* (101)-oriented alpha-cristobalite SiO$_{2}$ with 4.9 Q3 Si-OH surface sites per nm², band of the bend of CH bonded to two C and Hf (the 6th highest in wavenumber of 6 such; 6 modes per cell) at the reacting site after the step O-H* + HfCp2Me2 → O-Hf(C5H5)2Me* + CH4, simulation cell of 1.6 nm²: r²SCAN+rVV10 (remark: not checked against measurements; the product may have lower forms) I$_{IR}$ per cell (E ⊥ surface) 55 km/mol